Simulation summary

Task: estimate the r²SCAN result for YNb2Ru3 [P4/mmm, tetragonal].
Answer: volume 17.3 Å³/atom

Q: What does GGA-PBEsol give for Ag2ZnGeS4 [Pc, monoclinic]?
A: The transverse speed of sound in a polycrystal is 2.115 km/s and the elastic Debye temperature is 257.4 K.

Q: What does GGA-PBEsol give for PtCuAgSb [F-43m, cubic] (remark: without LO-TO splitting)?
A: The top optical phonon is 141 cm-1.

Task: estimate the BEEF-vdW result for LaAg3Zn2 [P6/mmm, hexagonal].
Answer: energy of formation -0.21 eV/atom

Task: estimate the HSE result for Ca3SeC3 [P-6m2, hexagonal].
Answer: energy of formation -0.66 eV/atom

Q: What does HSE give for In4PBiSb2 [R3m]?
A: The volume is 33.4 Å³/atom.

Q: What does r²SCAN give for ordered Cd0.5Zn0.5S0.5Se0.5 [P3m1, trigonal] (remark: without LO-TO splitting)?
A: The top optical phonon is 329 cm-1.

Q: What does GGA-PBEsol give for Mg2ZnPb3Se3Te3 [P31m, trigonal]?
A: The hole mass (harmonic mean over directions) is 0.465 m_e, the shear modulus (Hill average) is 14.29 GPa, the Young's modulus (Hill average) is 38.25 GPa, the Poisson's ratio (Hill average) is 0.338 and the longitudinal speed of sound in a polycrystal is 3.062 km/s.

Q: What does r²SCAN+D3(BJ)+SOC give for In4AlSb5 [I-4]?
A: The theoretical smallest direct gap is 0.200 eV.

Task: estimate the r²SCAN0 result for LuZnPO [R-3m, rhombohedral] (-2.4% uniaxial strain parallel to [1-100]).
Answer: theoretical smallest direct gap 2.472 eV

Q: What does GGA-PBEsol give for Ga7N2P2As3 [R3m, rhombohedral] (ε_biax = +1.5% in the (0001) plane, all other strains zero)?
A: The energy relative to the unstrained cell is 5.057 meV/atom and the mean in-plane stress, positive in tension is 2.802 GPa.

Q: What does r²SCAN+D3(BJ)-ATM give for Ge8SiC [Imm2, orthorhombic] (ε_biax = -2.4% in the (001) plane)?
A: The density of states within about 0.2 eV of the Fermi level is 0.053 states/eV per atom.

Q: What does HSE give for BaSrCdBr6 [Imm2, orthorhombic]?
A: The mean electron mass is 0.50 m_e.

Q: What does r²SCAN give for In2Al [I4/mcm, tetragonal]?
A: The lowest optical phonon at the zone centre (negative if imaginary) is 51.54 cm⁻¹.

Q: What does r²SCAN give for LiTlCl2 [Cmcm] (-3% biaxial strain in the (010) plane)?
A: The lowest optical phonon at the zone centre (negative if imaginary) is 19.80 cm⁻¹, the mean electronic relative permittivity is 3.518 and the long-wavelength refractive index (mean over directions) is 1.876.

Task: estimate the SevenNet-l3i5 (machine-learned potential) result for Ta2Si3C5 [P3m1, trigonal] (-1.5% uniaxial strain parallel to [0001]).
Answer: volume 11.9 Å³/atom

Task: estimate the HSE result for PdAu [C2/m].
Answer: density of states within about 0.2 eV of the Fermi level 0.318 states/eV per atom and mean Fermi velocity 7.073 10⁵ m/s

Q: What does vdW-DF3-opt1 give for CrB-type YGe (remark: without LO-TO splitting)?
A: The top optical phonon is 214 cm-1.

Q: What does HSE give for Zr2Pd4HgAu [Cmmm, orthorhombic]?
A: The volume is 17.0 Å³/atom.

Q: What does DFT-LDA give for ZrTe [P-6m2, hexagonal] (ε_biax = +0.8% in the (10-10) plane)?
A: The density of states within about 0.2 eV of the Fermi level is 0.141 states/eV per atom, the energy relative to the unstrained cell is 1.725 meV/atom and the mean in-plane stress, positive in tension is 1.527 GPa.

Task: estimate the GGA-PBEsol result for AgCu2Pt [I-4m2, tetragonal].
Answer: resistivity times mean free path, ρλ (in the basal plane) 9.575 10⁻¹⁶ Ω m², resistivity times mean free path, ρλ (along c) 9.146 10⁻¹⁶ Ω m² and Poisson's ratio (Hill average) 0.406

Task: estimate the AM05 result for Pd2Cd5Ag [Cmmm, orthorhombic] (remark: doubtful: it includes the strain energy of another functional's geometry).
Answer: energy of formation -0.22 eV/atom

Q: What does r²SCAN give for KHfO3 [C2/m, monoclinic]?
A: The volume is 14.2 Å³/atom.

Task: estimate the PBEsol+D3(BJ) result for CsBiSTe [R3m].
Answer: mean electronic relative permittivity 9.821 and long-wavelength refractive index (mean over directions) 3.134

Q: What does SOGGA11 give for CdZrZn [P4/nmm, tetragonal]?
A: The volume is 20.8 Å³/atom.

Task: estimate the GGA-PBEsol result for Pb2Sb2O7 [C2/m, monoclinic] (with the lattice vectors of Ca2Sb2O7).
Answer: lowest optical phonon at the zone centre (negative if imaginary) -101.5 cm⁻¹

Task: estimate the r²SCAN result for Sr2CdSb2 [Cmc21, orthorhombic] (+0.5% uniaxial strain parallel to [001]).
Answer: energy relative to the unstrained cell 0.070 meV/atom and uniaxial stress, positive in tension 0.131 GPa

Q: What does GGA-PBEsol give for CdMg2S2Se [R3m, rhombohedral]?
A: The mean electron mass is 0.18 m_e.

Q: What does HSE give for NiCo2Cd3 [P4/mmm, tetragonal] (with the lattice vectors of NiCo2Al3)?
A: The density of states within about 0.2 eV of the Fermi level is 0.354 states/eV per atom, the spin polarisation near the Fermi level is -22.30 % and the largest spin moment on one atom is 1.455 μB.

Task: estimate the DFT-LDA result for RbHI2 [C2/c, monoclinic].
Answer: hole mass (harmonic mean over directions) 0.647 m_e

Task: estimate the HSE12s result for NbTi2RuN4 [P3m1] (on the lattice of NbMo2RuN4).
Answer: density of states within about 0.2 eV of the Fermi level 0.310 states/eV per atom

Task: estimate the r²SCAN result for Au6InSn [P-6m2, hexagonal].
Answer: density 15.53 g/cm³, mean distance to the nearest neighbour 2.883 Å and mean distance from the Au site to its 12 nearest neighbours 2.996 Å